- PdNiF6 [R-3], up-down-up-down spin configuration: HSE calculated band gap 2.78 eV
- Xe [P63/mmc]: rev-vdW-DF2 elastic constant C44 1.72 GPa, Poisson's ratio (Hill average) 0.247
- Ta3Zr2Fe2 [C2/m], +2.4% biaxial strain in the (001) plane: r²SCAN calculated band gap 0.00 eV
- Y3SnN [Pm-3m]: SevenNet-l3i5 (machine-learned potential) bulk modulus 85 GPa
- TaWNb2Si4P4 [I4mm]: SG4 formation energy -0.71 eV/atom
- Sc4CoAg3 [P4/mmm]: AM05 (remark: doubtful: it includes the strain energy of another functional's geometry) formation energy -0.29 eV/atom
- Ge3Bi2Te6 [R-3m], +1.8% shear, axes [1-100] and [0001]: DFT-LDA hole mass (harmonic mean over directions) 0.044 m_e, energy relative to the unstrained cell 1.276 meV/atom, shear stress 0.744 GPa
- Zr2Co2Li [Immm], ε_[010] = -1%, uniaxial: r²SCAN (remark: doubtful: the average over energy may be far from the value at the Fermi level itself, and can even change the other way) density of states within about 0.2 eV of the Fermi level 0.778 states/eV per atom
- TiW2Al6 [C222], pressurized to 9 GPa: vdW-DF density of states within about 0.2 eV of the Fermi level 0.779 states/eV per atom
- TlRuCrO6 [P-31c]: SevenNet-0 (machine-learned potential) bulk modulus 81 GPa
- NiCo4Ge2 [R-3m], under biaxial strain of -0.75% in the (0001) plane: GGA-PBEsol lattice constant a 3.843 Å, lattice constant c 19.08 Å, density 8.977 g/cm³, mean distance to the nearest neighbour 2.336 Å, shortest distance from Co to its first shell of neighbours 2.322 Å, longest distance from Co to its first shell of neighbours 2.737 Å
- In2AlAsSb2 [F222], +1% uniaxial strain along [001]: BEEF-vdW calculated band gap 0.00 eV
- Cu2SO3 [P21/c]: r²SCAN mean distance from the Cu site to its 4 nearest neighbours 2.159 Å
- TaCo6Ti5 [Cmmm]: GGA-PBEsol density of states within about 0.4 eV of the Fermi level 1.223 states/eV per atom, spin polarisation near the Fermi level 6.43 %, largest spin moment on one atom 0.717 μB
- rock-salt InP [Fm-3m], +2.4% uniaxial strain along [110]: HSE density of states within about 0.2 eV of the Fermi level 0.415 states/eV per atom, mean Fermi velocity 8.173 10⁵ m/s, uniaxial stress, positive in tension 1.833 GPa
- Ti2SiGeO8 [I-4m2]: GGA-PBEsol formation energy -2.61 eV/atom